Calculated properties

Compound & Space group & Method & max. phonon frequency [cm^-1] & Maximum longitudinal phonon frequency at the Gamma point [cm^-1] & Mean phonon frequency [cm^-1] & Θ_D from the first moment of the phonon DOS [K] & max. phononic bandgap width [cm^-1] & Zero-point energy correction [meV atom⁻¹] \\
\hline
cubic cesium lead oxide Cs₂Pb₂O₃ & I2₁3, no. 199 & r2SCAN+rVV10 & 627 & 623 & 175 & 336 & 180 & 32.6 \\